Within r2SCAN, TaSi3C4 (#8) is found to have an avg. NN distance at the Ta site (2 neighbors) of 2.396 angstrom.